Compound, Method, Remark, Energy barrier for the surface reaction from the adsorbed initial state [eV], Transition-state energy relative to the gas-phase reactant [eV]
"cleavage of hydrogen from surface-bound AlH₂I, with AlHI and H both staying adsorbed, on θ-CuAl₂(001) terminated by aluminum", optB88-vdW//rev-vdW-DF2, the same calculation in rev-vdW-DF2 missed its lab check, 0.35, -1.54